First-principles data

[MoO₂F₄]2− in water (octahedral, singlet) was studied in B3LYP-D4/C-PCM with no outer waters, where its highest normal-mode frequency (harmonic) equals 944 cm⁻¹.
Within B3LYP-D4/C-PCM with no outer waters, [CrO₂F₂] in aqueous solution (tetrahedral, singlet) is found to have a highest normal-mode frequency (harmonic) of 1101 cm⁻¹.
aqueous [Sb(NH3)(OH)3] (seesaw, singlet) was studied in B3LYP-D4/C-PCM with no outer waters, where its highest normal-mode frequency (harmonic) equals 3780 cm⁻¹.
[Mg(OH)₂(H₂O)₄] in aqueous solution (distorted octahedral, singlet) was studied in B3LYP-D4/C-PCM with no outer waters, where its highest normal-mode frequency (harmonic) equals 3841 cm⁻¹.
the monocation [CdCl(H₂O)₅]⁺ in water solution (octahedral, singlet) was studied in B3LYP-D4/C-PCM with no outer waters, where its highest normal-mode frequency (harmonic) equals 3829 cm⁻¹.
Within B3LYP-D4/C-PCM with no outer waters, aqueous [Cr(OH)(H2O)4]⁺ (square pyramidal, quintet) is found to have a highest normal-mode frequency (harmonic) of 3835 cm⁻¹.
Within B3LYP-D4/C-PCM with no outer waters, CH₄O₃S dissolved in water (singlet, protonated at sulfuryl O; ligand, in any protonation state: methanesulfonate) is found to have a highest normal-mode frequency (harmonic) of 3669 cm⁻¹.
the monocation [Ce(OH)₃(H₂O)₄]⁺ in water solution (pentagonal bipyramidal, singlet) was studied in B3LYP-D4/C-PCM with no outer waters, where its highest normal-mode frequency (harmonic) equals 3836 cm⁻¹.
Within B3LYP-D4/C-PCM with no outer waters, aqueous [Ru(CH3S)(H2O)5]²⁺ (octahedral, doublet, ligand bound by 1 thiol S; ligand, in any protonation state: methanethiolate) is found to have a highest normal-mode frequency (harmonic) of 3804 cm⁻¹.
the monocation [Fe(C₆H₄O₂)(H₂O)₄]⁺ in water solution (octahedral, sextet, ligand bound by 2 phenolic O; ligand, in any protonation state: catecholate) was studied in B3LYP-D4/C-PCM with no outer waters (remark: a ligand is largely a radical, so the oxidation state is only formal), where its highest normal-mode frequency (harmonic) equals 3831 cm⁻¹.
Within B3LYP-D4/C-PCM with no outer waters, aqueous [Cu(C6H4O2)(H2O)2] (distorted tetrahedral, doublet, ligand bound by 2 phenolic O; ligand, in any protonation state: catecholate) (remark: a ligand is largely a radical, so the oxidation state is only formal) is found to have a highest normal-mode frequency (harmonic) of 3831 cm⁻¹.
Within B3LYP-D4/C-PCM with no outer waters, aqueous [Zn(C3H6NO3)(H2O)4]⁺ (octahedral, singlet, ligand bound by 1 amine N and 1 carboxyl O, protonated at alcohol O; ligand, in any protonation state: L-serinate) is found to have a highest normal-mode frequency (harmonic) of 3829 cm⁻¹.
Within B3LYP-D4/C-PCM with no outer waters, aqueous [Ni(C10H12N2O8)(H2O)]²⁻ (octahedral, triplet, ligand bound by 2 amine N and 3 carboxyl O; ligand, in any protonation state: ethylenediaminetetraacetate) (remark: a species may have a lower form) is found to have a highest normal-mode frequency (harmonic) of 3806 cm⁻¹.
[Ni(HO₂)₂(H₂O)₄] in aqueous solution (octahedral, triplet, ligand bound by 2 O, protonated at O ×2; ligand, in any protonation state: peroxide) was studied in B3LYP-D4/C-PCM with no outer waters, where its highest normal-mode frequency (harmonic) equals 3828 cm⁻¹.
aqueous [Ti(HCO3)(OH)3(H2O)2] (distorted octahedral, singlet, ligand bound by 1 O, protonated at O; ligand, in any protonation state: carbonate) was studied in B3LYP-D4/C-PCM with no outer waters, where its highest normal-mode frequency (harmonic) equals 3830 cm⁻¹.
Within B3LYP-D4/C-PCM with no outer waters, [Ca(H₂O)₉]²⁺ in aqueous solution (tricapped trigonal prismatic, singlet) is found to have a highest normal-mode frequency (harmonic) of 3856 cm⁻¹.
the aqueous species RhCl₆³⁻ (octahedral, singlet) was studied in B3LYP-D4/C-PCM with no outer waters, where its highest normal-mode frequency (harmonic) equals 267 cm⁻¹.
Within B3LYP-D4/C-PCM with no outer waters, the [MoO(HO₂)(O₂)₂(H₂O)]⁻ anion in water (roughly pentagonal bipyramidal, singlet, ligand bound by 5 O, protonated at O; ligand, in any protonation state: peroxide) is found to have a highest normal-mode frequency (harmonic) of 3842 cm⁻¹.
Within B3LYP-D4/C-PCM with no outer waters, [Co(NO₃)₂(H₂O)₃] in aqueous solution (distorted pentagonal bipyramidal, quartet, ligand bound by 4 O; ligand, in any protonation state: nitrate) is found to have a highest normal-mode frequency (harmonic) of 3827 cm⁻¹.
Within B3LYP-D4/C-PCM with no outer waters, C₃H₁₁N₂(1+) (solvent: water) (singlet, protonated at amine N; ligand, in any protonation state: 1,3-diaminopropane) is found to have a highest normal-mode frequency (harmonic) of 3565 cm⁻¹.
the monocation [Cu(CHN₄)(H₂O)₄]⁺ in water solution (square pyramidal, doublet, ligand bound by 1 ring N; ligand, in any protonation state: tetrazolate) was studied in B3LYP-D4/C-PCM with no outer waters, where its highest normal-mode frequency (harmonic) equals 3835 cm⁻¹.
Within B3LYP-D4/C-PCM with no outer waters, aqueous [Hf(C2H5NO2)(OH)4(H2O)] (distorted octahedral, singlet, ligand bound by 1 carboxyl O, protonated at amine N; ligand, in any protonation state: glycinate) is found to have a highest normal-mode frequency (harmonic) of 3847 cm⁻¹.
Within B3LYP-D4/C-PCM with no outer waters, the [SbCl₃(OH)]⁻ anion in water (seesaw, singlet) is found to have a highest normal-mode frequency (harmonic) of 3736 cm⁻¹.
Within B3LYP-D4/C-PCM with no outer waters, [Co(OH)(H₂O)₅]²⁺ in aqueous solution (octahedral, singlet) is found to have a highest normal-mode frequency (harmonic) of 3788 cm⁻¹.
[Sc(NH₂OH)(H₂O)₆]3+ (solvent: water) (capped octahedral, singlet, ligand bound by 1 O on N, protonated at amine N; ligand, in any protonation state: hydroxylamine) was studied in B3LYP-D4/C-PCM with no outer waters, where its highest normal-mode frequency (harmonic) equals 3827 cm⁻¹.
[FeBr(H₂O)₅]²⁺ in aqueous solution (octahedral, sextet) was studied in B3LYP-D4/C-PCM with no outer waters, where its highest normal-mode frequency (harmonic) equals 3802 cm⁻¹.
Within B3LYP-D4/C-PCM with no outer waters, [Mn(OH)₂(H₂O)₃] in aqueous solution (distorted trigonal bipyramidal, sextet) is found to have a highest normal-mode frequency (harmonic) of 3836 cm⁻¹.
[Fe(CN)₃(H₂O)₃] in aqueous solution (octahedral, doublet, ligand bound by 3 C; ligand, in any protonation state: cyanide) was studied in B3LYP-D4/C-PCM with no outer waters, where its highest normal-mode frequency (harmonic) equals 3801 cm⁻¹.
[NbO(NO₃)(OH)₂(H₂O)₂] in aqueous solution (distorted octahedral, singlet, ligand bound by 1 O; ligand, in any protonation state: nitrate) was studied in B3LYP-D4/C-PCM with no outer waters, where its highest normal-mode frequency (harmonic) equals 3804 cm⁻¹.
aqueous [CrF3(H2O)3] (octahedral, quartet) was studied in B3LYP-D4/C-PCM with no outer waters (remark: a structure keeps a stray imaginary mode), where its highest normal-mode frequency (harmonic) equals 3813 cm⁻¹.
aqueous [MoCl6]²⁻ (octahedral, triplet) was studied in B3LYP-D4/C-PCM with no outer waters (remark: a species may have a lower form), where its highest normal-mode frequency (harmonic) equals 312 cm⁻¹.
the monocation [Ru(C₄H₄O₆)(H₂O)₄]⁺ in water solution (octahedral, doublet, ligand bound by 1 alcohol O and 1 carboxyl O, protonated at alcohol O and carboxyl O; ligand, in any protonation state: L-tartrate) was studied in B3LYP-D4/C-PCM with no outer waters, where its highest normal-mode frequency (harmonic) equals 3804 cm⁻¹.